DFT results

LC-ωPBE-D3(BJ)/SMD//B3LYP-D4 gives aqueous-phase scission of the silicon–oxygen bond in Si(OH)F2-OSiH3 (a molecular model for SiO2) by the HF2⁻ ion (no further explicit waters, etchant at 1 mol/L, associative path) (remark: this method missed its lab check; with so few waters the separated reactants lie too high, so the etchant seems too reactive) a ΔG of the reactant complex vs. separated reactants (25 °C) of -0.4 kJ/mol, a Gibbs free energy change at 25 °C from the separated reactants to transition state 1 (Si-F bond-forming step) of 13.5 kJ/mol, a Gibbs free energy change for forming the intermediate adduct from the separated reactants at 25 °C of -15.3 kJ/mol, a free-energy change from the separated reactants to the second transition state (Si–O bond scission accompanied by hydrogen transfer) at 25 °C of 33.6 kJ/mol and a free energy of the product complex with respect to the isolated reactants at 25 °C of -26.5 kJ/mol.
RPBE//rev-vdW-DF2 predicts that the CHCHC(C)O + O → CCHC(C)O + OH reaction with all species adsorbed on Mo(321) has an E_act vs. separately adsorbed reactants of 1.28 eV.
r²SCAN+rVV10 predicts that a free-standing (011) slab of monoclinic (P21/c) ZrO2 with 8 cation layers (1-by-2 cell, both faces clean) (remark: not checked against measurements) has a longitudinal surface stress along the 5.13 Å edge of the surface cell (negative if compressive) of -1.31 N/m, a diagonal component of the surface stress tensor perpendicular to the 5.13 Å lattice vector (tension taken as positive) of 2.10 N/m and an absolute value of the shear surface stress τ_xy with x parallel to the 5.13 Å lattice vector of 0.26 N/m.
HSE06-D3(BJ)//r²SCAN+rVV10 gives bis(cyclopentadienyl)dihydridomolybdenum adsorbed on a full inhibitor layer of (dimethylamino)trimethylsilane (bound by SiMe3(NMe2) + H* → SiC3H9* + C2H7N; 2.7 per nm²), less one molecule per cell, on amorphous Al2O3 with 7.2 OH per nm² (1.11 nm² cell) (remark: not checked against measurements; one patch of a glass that a learned potential made; the slab has a lower form) a molecular adsorption energy (negative if bound) of -1.02 eV.
PBE0-D3(BJ)//ωB97X-D3(BJ) predicts that the formation of the PtBr2⁺/O⁻ ion pair in electron collisions with free PtOBr2 molecules (remark: not checked against measurements; a ground state's spin is unsure) has an E_th (thermochemical, 0 K) of 11.21 eV.
DD-PBE0 on HSE06 geometries predicts that the C_O–Vac_O center in monoclinic HfO2 (charge +1, spin 1/2, on the O site with 4 Hf at a mean 2.20 Å and the O site with 3 Hf at a mean 2.08 Å, about C1 symmetry, nucleus: O with 4 Hf at 2.13 to 2.31 Å, 2.65 Å from the atom with the most spin) (remark: this charge is never the stable one) has a ¹⁷O Fermi contact term of -30.4 MHz, a ¹⁷O anisotropic hfi parameter (A∥ − a)/2 of -10.9 MHz and a net spin within the atom's Voronoi cell of 0.069 electrons.
PBEsol on r²SCAN+rVV10 geometries gives perovskite SrTiO3 with 1 Ga for Ti and 1 Ta for Ti in 4 formula units (lowest arrangement found, stress-free, space group P4, pseudocubic axes a ≤ b ≤ c) (remark: this method missed its lab check) an electronic contribution to the permittivity along a of 5.33, an ε_∞ along b of 5.33 and a high-frequency relative permittivity parallel to the c axis of 5.37.
ωB97M-V//ωB97X-D3(BJ) gives the gas-phase dissociative electron attachment e⁻ + HfEtCl2 → HfEtCl + Cl⁻ (remark: not checked against measurements; the spin-orbit correction may lower a closed shell slightly too much) an E_th (thermochemical, 0 K) of 1.55 eV.
harmonic transition-state theory on rev-vdW-DF2 gives the elementary step CCCCC* + * → CCC* + C2* on Si-terminated TaSi2(10-12) (remark: this method missed its lab check on barriers; the surface itself rearranges) a 200 °C forward rate constant, log10(k/s⁻¹) of 4.2, a 300 °C forward rate constant, log10(k/s⁻¹) of 5.8, a 400 °C forward rate constant, log10(k/s⁻¹) of 7.0 and a base-10 logarithm of the per-site reverse rate constant in s⁻¹ at 300 °C and unit coverages of 2.7.
ωB97X-D3(BJ) gives gaseous HfBr(NMe2)3 (name: bromotris(dimethylamido)hafnium) a r(Hf-Br) of 2.554 Å, a Hf–N distance (center to ligand) of 2.017 Å, a bond angle ∠(Br–Hf–N) of 111 deg and a θ_N-Hf-N of 108 deg.
HSE06 hybrid DFT gives Gd,F-codoped polar orthorhombic Hf0.5Zr0.5O2 (Pca2₁) with Gd on 6.25% of cation sites and F on 3.12% of anion sites (fully relaxed Hf15Zr15Gd2O62F2 supercell, one special quasi-random structure) (remark: not checked against measurements) a lattice constant a of 5.281 Å, a unit-cell dimension along the b axis of 5.070 Å and a lattice constant c of 5.104 Å.
LAK predicts that monoclinic IrTe2 in C2, no. 5 (r2SCAN-optimized geometry with lattice parameters b < a < c) (remark: without dispersion, so weakly bound layers or chains may lie too far apart) has an average Fermi velocity of 5.83 ×10⁵ m/s.
optB88-vdW//r²SCAN+rVV10 predicts that the reaction Hf(NMe2)4 → C8H23HfN4* + H* (by C-H scission; Hf(NMe2)4 = tetrakis(dimethylamido)hafnium) at a full inhibitor layer of C6H6 (bound by C6H6 → C6H5* + ½ H2; 2.7 per nm²) on bare W(110) (1.48 nm² cell) (remark: not checked against measurements) has a ΔE_TS (vs. separated reactants) of 0.48 eV, an activation barrier relative to the adsorbed state of 1.56 eV and a ΔE_TS, inhibited minus uninhibited surface, each at its best site of 3.40 eV.
B2GP-PLYP-D3(BJ)//ωB97X-D3(BJ) predicts that the gas-phase dissociation SiH2(CF3) → SiH2 + CF3 (remark: not checked against measurements) has a BDE at 0 K of 2.63 eV.
r2SCAN meta-GGA predicts that fcc Ca in Fm-3m (remark: not checked against measurements) has an electron-phonon interaction constant lambda of 0.131, a transport EPC constant λ_tr of 0.117 and a logarithmic mean phonon energy, ω_log of 12.8 meV.
rev-vdW-DF2 predicts that a single Mg_Al defect in the first atomic layer of IrAl(110) (Al/Ir termination) (remark: this method missed its lab check on pure metals) has an E_sub (Mg replacing Al, solid Mg and Al as references) of 0.55 eV and an E_seg (vs. equivalent site 4.4 Å deep, negative when this site is preferred) of -0.19 eV.
RPBE//rev-vdW-DF2 predicts that a layer of adsorbed N(CH3)2 on the Si-terminated PtSi(011) slab (axes labelled so that b < a < c) (1.58 nm² of surface per periodic cell) (remark: not checked against measurements) has a ΔE_f per adsorbate at θ = 5.1 nm⁻² (ref. CH4(g), NH3(g), H2(g)) of 1.86 eV.
PBEsol on rescaled r²SCAN geometries predicts that a H_i center in hexagonal VN in P-6m2, no. 187 (at 1 bar H2, assuming no compound formation) (remark: not checked against measurements) has a log₁₀ c_eq (dissolved H atoms per host atom, T = 100 °C) of -16.3, a log₁₀ c_eq (dissolved H atoms per host atom, T = 400 °C) of -10.8 and a log₁₀ c_eq (dissolved H atoms per host atom, T = 800 °C) of -8.2.
RPBE//rev-vdW-DF2 gives the reaction CH2C(O)O* → CH2CO* + O* on Pt(111) (remark: not checked against measurements) an energy change of the surface reaction, each species adsorbed on its own of -0.04 eV.
r2SCAN meta-GGA gives the Σ7 (321)[-111] symmetric tilt grain boundary in rock-salt TiC (remark: not checked against measurements) a W_sep (work of separation) of 3.96 J/m2.
r2SCAN meta-GGA predicts that a Ga atom (bonded to 4 O; 3.91 Å from the defect) at an O vacancy holding one H (charge +1; as H on metal; the missing O was bonded to 3 In; nearest metals In at 2.0 Å, In at 2.0 Å, In at 2.2 Å, Ga at 3.5 Å and Zn at 3.7 Å) in amorphous InGaZnO_x (In/Ga/Zn molar ratio 3/1/2) (remark: not checked against measurements; a learned potential made the glass; without the cell's charged background, about 0.2 eV higher per unit of positive charge; with the core hole its sign may differ) has an initial-state ΔBE(Ga 1s) vs. the Ga mean in the defect-free film of -0.01 eV and a change in the atom's initial-state Ga 1s binding energy on introducing the defect of 0.05 eV.
CCSD(T)//ωB97X-D3(BJ) gives the gas-phase ion-pair formation e⁻ + SnCl(OMe) → Sn(OMe)⁺ + Cl⁻ + e⁻ (remark: not checked against measurements) an E_th (thermochemical, 0 K) of 7.06 eV.
transition-state theory on ωB97M(2)//PBE0-D3(BJ) gives the gas-phase reaction SnH3Et → SnH4 + C2H4 (remark: not checked against measurements) a common logarithm of the unimolecular rate coefficient in the high-pressure limit (s⁻¹), 200 °C of -26.8, a common logarithm of the unimolecular rate coefficient in the high-pressure limit (s⁻¹), 300 °C of -19.8 and a common logarithm of the unimolecular rate coefficient in the high-pressure limit (s⁻¹), 400 °C of -14.9.
r²SCAN+rVV10 predicts that the reaction SiH3Cl(g) → SiH3* + Cl* (dissociative adsorption; SiH3 goes to the Ge atom and Cl to the Si atom) at neighbouring atoms of two dimers in one row (bare Si and bare Ge) on otherwise H-covered Si(001)-2×1 (2.36 nm² cell) has a ZPE correction to the activation barrier, relative to the adsorbed state of -0.03 eV, a ZPE correction to the transition state energy, referenced to the separated reactants of 0.00 eV, a ΔE_ZPE of adsorption, prior to reaction of 0.03 eV and a ΔZPE of reaction (separated reactants → product) of 0.02 eV.
LAK on r²SCAN geometries gives an In atom (bonded to 5 O; to 6 O without the defect; 2.14 Å from the defect) at an O vacancy (charge 0; the missing O was bonded to 4 In; nearest metals In at 1.6 Å, In at 2.1 Å, In at 2.1 Å and In at 2.7 Å) in amorphous In2O3 (remark: such values missed their lab check, which had only other elements; a learned potential made the glass; it may ionize in a larger cell) a ¹¹⁵In quadrupolar coupling constant C_Q of 162 MHz.
PBEsol + Boltzmann transport with a constant mean free path predicts that body-centered cubic V (geometry optimized at the r²SCAN level) (remark: not checked against measurements) has a transverse Lorentz-force magnetoresistance Δρ/ρ (mean over three axes, B × MFP = 100 T nm) of 0.15 %, a transverse Lorentz-force magnetoresistance Δρ/ρ (mean over three axes, B × MFP = 1000 T nm) of 8.2 %, an orbital magnetoresistance with field parallel to current (average of three axes, B times mean free path = 100 T nm) of 0.072 % and an orbital magnetoresistance with field parallel to current (average of three axes, B times mean free path = 1000 T nm) of 2.6 %.
binary-encounter-Bethe (BEB) theory on Hartree-Fock orbitals with an ωB97M-V threshold gives gaseous HNMe2 (name: dimethylamine) (remark: not checked against measurements) a k_iz (Maxwellian, T_e = 2 eV) of 2.3e-16 m³/s, a k_iz (Maxwellian, T_e = 3 eV) of 1.6e-15 m³/s, a k_iz (Maxwellian, T_e = 5 eV) of 1e-14 m³/s and a k_iz (Maxwellian, T_e = 10 eV) of 5.4e-14 m³/s.
HSE06 on r²SCAN+rVV10 geometries gives antipolar orthorhombic (Pbca) HfO2 with Y on 12.5% of the cation sites and compensating vacancies on 3.12% of the O sites (stress-free, one quasi-random Hf28Y4O62 cell) (remark: not checked against measurements) a calculated energy band gap (counting any defect levels) of 5.46 eV.
rev-vdW-DF2 gives CH on the Si-terminated IrSi(011) surface (axes b < a < c) a net QTAIM charge on the adsorbate of -0.93 e, a ΔΦ_ads at an area of 1.57 nm² per adsorbate of -0.07 eV and a maximum harmonic vibrational wavenumber of the adsorbate of 3050 cm-1.
r²SCAN+rVV10 + SOC gives O on Te's site beside a vacancy of Te in the same plane in free-standing monolayer 2H-MoTe2 (remark: such values missed their lab check) an E(-/2-) - E_VBM of 1.64 eV, an E_CBM - E(-/2-) of -0.60 eV and a (-1/-2) charge transition level relative to the vacuum level of -3.31 eV.
DFT (PBEsol) predicts that B atoms dispersed at random in the lattice interstices of cubic Rh in Fm-3m, no. 225 (12.0 for every 100 atomic sites of the perfect crystal) has a density ρ of 11.9 g/cc and a volume change relative to the perfect crystal with the same number of lattice sites (uncertainty at least 0.5 percentage points) of 7.7 %.
harmonic transition-state theory on r²SCAN+rVV10//rev-vdW-DF2 predicts that the reaction cyclo[CH(SiI2)CHCHCHCH]* → (Cp)* + SiI2* on Ni/Si-terminated NiSi(111) (remark: the same calculation in rev-vdW-DF2 missed its lab check on barriers) has a 200 °C forward rate constant, log10(k/s⁻¹) of 7.2, a 300 °C forward rate constant, log10(k/s⁻¹) of 8.4 and a 400 °C forward rate constant, log10(k/s⁻¹) of 9.2.